First-principles data

| Crystal | Symmetry | Functional | Theoretical E<sub>g</sub>^dir [eV] | Theoretical fundamental gap including spin–orbit effects [eV] | Theoretical minimum vertical band gap in the presence of SOC [eV] |
|---|---|---|---|---|---|
| CsHg2InCl4 | P1 | HSE06 | 3.03 | 2.77 | 3.01 |